Computed values

TiTeS (space group #156) by r2SCAN, from the Fermi surface -> mean plasma frequency 1.73 eV
rock-salt TiN (space group Fm-3m) by r2SCAN, from the Fermi surface -> mean plasma frequency 7.86 eV; vs lab value: plasma energy = 7 eV
Ni3Sb2Se2 (space group #164) by r2SCAN, from the Fermi surface -> mean plasma frequency 3.71 eV